Simulation summary

Formula & Symmetry & Case & Functional & Remark & Result \\
\hline
HZO & Pc & oxygen monovacancy (VO), polar orthorhombic phase, Hf and Zr in alternate (001) planes, charge +1, spin 1/2, on the O site with 1 Hf and 2 Zr at a mean 2.11 Å, about C1 symmetry, nucleus: O with 2 Zr at 2.06 to 2.13 Å and 1 Hf at 2.15 Å, 2.13 Å from the atom with the most spin & DFT-HSE06 & - & isotropic ¹⁷O hyperfine coupling a -8.85 MHz; axial ¹⁷O hyperfine coupling b (A∥ = a + 2b) -3.19 MHz; quadrupole coupling eQVzz/h of ¹⁷O 0.92 MHz; field-gradient asymmetry η 0.81; net spin on the atom (in its Voronoi cell) 0.046 electrons; net s spin on the atom (in its PAW sphere) 0.001 electrons \\
anatase TiO2 & I41/amd & Fe on Ti's site, charge +2, spin 2, about Cs symmetry, nucleus: O with 1 Fe at 1.86 Å and 2 Ti at 1.99 to 2.01 Å, 1.86 Å from the atom with the most spin & DFT-HSE06 & a lower, rearranged state exists & isotropic ¹⁷O hyperfine coupling a -3.10 MHz; axial ¹⁷O hyperfine coupling b (A∥ = a + 2b) -4.65 MHz; quadrupole coupling eQVzz/h of ¹⁷O -4.69 MHz; field-gradient asymmetry η 0.64; net spin on the atom (in its Voronoi cell) 0.030 electrons; net s spin on the atom (in its PAW sphere) 0.001 electrons \\
α-quartz silica & - & rhenium dopant on a silicon site (ReSi), charge -1, spin 2, about C2 symmetry, nucleus: O with 2 Si at 1.62 to 1.63 Å, 4.28 Å from the atom with the most spin, mean of 2 alike & r²SCAN on HSE06 geometries & the ground state is unsure; in a test radical the isotropic part was over 25% off the all-electron value & isotropic ¹⁷O hyperfine coupling a -0.93 MHz; axial ¹⁷O hyperfine coupling b (A∥ = a + 2b) -0.36 MHz \\
α-alumina & - & antimony dopant on an aluminum site (SbAl), charge +1, spin 1/2, about C3 symmetry, nucleus: O with 3 Al at 1.85 to 1.97 Å and 1 Sb at 2.04 Å, 2.04 Å from the atom with the most spin, mean of 3 alike & PBEsol on HSE06 geometries & this charge is never the stable one & isotropic ¹⁷O hyperfine coupling a -103 MHz; axial ¹⁷O hyperfine coupling b (A∥ = a + 2b) -25.4 MHz; quadrupole coupling eQVzz/h of ¹⁷O 2.53 MHz; net spin on the atom (in its Voronoi cell) 0.152 electrons \\
InGaZnO4 & P2/m & Cr on Ga's site, Ga and Zn ordered in rows, charge +2, spin 1/2, about Cs symmetry, nucleus: O with 1 Cr at 1.80 Å and 3 In at 2.26 to 2.40 Å, 1.8 Å from the atom with the most spin & PBEsol on HSE06 geometries & - & isotropic ¹⁷O hyperfine coupling a 0.89 MHz; axial ¹⁷O hyperfine coupling b (A∥ = a + 2b) -7.83 MHz; quadrupole coupling eQVzz/h of ¹⁷O -2.37 MHz; net spin on the atom (in its Voronoi cell) 0.031 electrons \\
monoclinic HfO2 & P21/c & Nb on Hf's site, charge -1, spin 1, about C1 symmetry, nucleus: O with 3 Hf at 2.11 to 2.21 Å and 1 Nb at 2.26 Å, 2.26 Å from the atom with the most spin & PBEsol on HSE06 geometries & - & isotropic ¹⁷O hyperfine coupling a 1.97 MHz; axial ¹⁷O hyperfine coupling b (A∥ = a + 2b) 1.02 MHz; quadrupole coupling eQVzz/h of ¹⁷O -1.18 MHz; net spin on the atom (in its Voronoi cell) 0.049 electrons \\
disilicon dinitride oxide & Cmc2$_1$ & phosphorus–hydrogen defect pair (P$_{\mathrm{Si}}$–H$_{\mathrm{i}}$), charge +1, spin 1/2, about C1 symmetry, nucleus: O with 1 P at 1.55 Å and 1 Si at 1.68 Å, 2.4 Å from the atom with the most spin & DD-PBE0 on HSE06 geometries & this charge is never the stable one & isotropic ¹⁷O hyperfine coupling a -15.9 MHz; axial ¹⁷O hyperfine coupling b (A∥ = a + 2b) -3.94 MHz; quadrupole coupling eQVzz/h of ¹⁷O -7.77 MHz; net spin on the atom (in its Voronoi cell) 0.022 electrons \\
beta-Ga2O3 & C2/m & W on Ga's site, charge +2, spin 1/2, on the Ga site with 6 O at a mean 2.00 Å, about Cs symmetry, nucleus: O with 2 Ga at 1.89 to 2.04 Å and 1 W at 1.93 Å, 1.93 Å from the atom with the most spin, mean of 2 alike & PBEsol on HSE06 geometries & - & isotropic ¹⁷O hyperfine coupling a 3.98 MHz; axial ¹⁷O hyperfine coupling b (A∥ = a + 2b) -6.42 MHz; net spin on the atom (in its Voronoi cell) 0.052 electrons \\